{"formula": "tetragonal CaNiO2", "sg": "P4/mmm", "xc": "hybrid DFT (HSE06)", "remark": "doubtful", "calculated band gap [eV]": 1.6}
{"formula": "rhombohedral Nb2Ru3Sn2", "sg": "R3m", "xc": "hybrid DFT (HSE06)", "calculated band gap [eV]": 0.7}
{"formula": "trigonal LaScAl2O6", "sg": "P-3m1", "case": "uniaxially strained by +1.5% along [11-20], zero transverse strain", "xc": "PBE0", "calculated band gap [eV]": 5.8}
{"formula": "tetragonal MoRu2Ni", "sg": "P4/mmm", "case": "-0.8% [100] uniaxial strain", "xc": "AM05", "calculated band gap [eV]": 0.0}
{"formula": "rhombohedral Zr3Fe8Zn", "sg": "R3m", "case": "ferromagnetic (11-20) planes stacked antiferromagnetically", "xc": "DFT (PBEsol)", "calculated band gap [eV]": 0.0}
{"formula": "Cs2CrClBr5", "sg": "I4mm", "case": "spins ferromagnetic", "xc": "MGGAC", "calculated band gap [eV]": 0.0}
{"formula": "monoclinic S", "sg": "C2/m", "case": "at a pressure of 6 GPa", "experimental value": "S (Fddd) at ambient pressure: band gap = 2.6 eV (300 K)", "xc": "HSE06+D3(BJ)", "calculated band gap [eV]": 0.0}
{"formula": "BaMgAg2Al", "sg": "F222", "case": "F222 order", "xc": "DFT (PBEsol)", "calculated band gap [eV]": 0.0}
{"formula": "monoclinic C4H5ClN2O4", "sg": "P2_1/c", "xc": "HSE06+D3", "calculated band gap [eV]": 4.7}
{"formula": "Mg4Mo3WN8", "sg": "Imm2", "case": "-3% biaxial strain in the (001) plane, other dimensions held", "xc": "DFT (r2SCAN)", "calculated band gap [eV]": 0.8}
{"formula": "tetragonal Fe2Ni9Cu", "sg": "P4/mmm", "xc": "DFT (PBEsol)", "calculated band gap [eV]": 0.0}
{"formula": "monoclinic Sc2CoSnGe", "sg": "C2/m", "xc": "DFT (r2SCAN)", "calculated band gap [eV]": 0.0}
{"formula": "TaTiW2", "sg": "Fm-3m", "xc": "optB86b-vdW", "calculated band gap [eV]": 0.0}
{"formula": "CaGe2O5", "sg": "P-1", "xc": "hybrid DFT (HSE06)", "calculated band gap [eV]": 4.6}
{"formula": "triclinic C4H4TlI3N2", "sg": "P-1", "case": "-1.5% [010] uniaxial strain", "xc": "HSE06+D3(BJ)", "calculated band gap [eV]": 2.9}
{"formula": "monoclinic ordered AgSnSi0.5Ge0.5Se4", "sg": "C2", "case": "biaxially strained by -1% in the (010) plane", "xc": "hybrid DFT (HSE06)", "calculated band gap [eV]": 0.0}
{"formula": "monoclinic Ca4GeTe2S3", "sg": "C2", "case": "uniaxially strained by -2.4% along [100], zero transverse strain", "xc": "hybrid DFT (HSE06)", "calculated band gap [eV]": 2.4}
{"formula": "trigonal InAl5As3Sb3", "sg": "P3m1", "xc": "hybrid DFT (HSE06)", "calculated band gap [eV]": 1.0}
{"formula": "monoclinic ordered BaCaZnAs0.5P0.5Bi", "sg": "Cm", "case": "at a pressure of 6 GPa", "xc": "MN12-SX", "calculated band gap [eV]": 0.7}
{"formula": "C5H6N2O4", "sg": "P-1", "case": "at 1.5 GPa", "xc": "LC-ωPBE", "calculated band gap [eV]": 10.7}
{"formula": "tetragonal TiGaPt10P2", "sg": "I4/mmm", "xc": "optPBE-vdW", "calculated band gap [eV]": 0.0}
{"formula": "Li2CdTe2", "sg": "P21/m", "case": "at 1.5 GPa", "xc": "hybrid DFT (HSE06)", "calculated band gap [eV]": 1.6}
{"formula": "Cd2ZnO2Cl2", "sg": "C2/m", "xc": "hybrid DFT (HSE06)", "calculated band gap [eV]": 3.0}
{"formula": "Sr2PbB3P3O15", "sg": "C2", "case": "+2% uniaxial strain along [100]", "xc": "r2SCAN+rVV10", "calculated band gap [eV]": 5.5}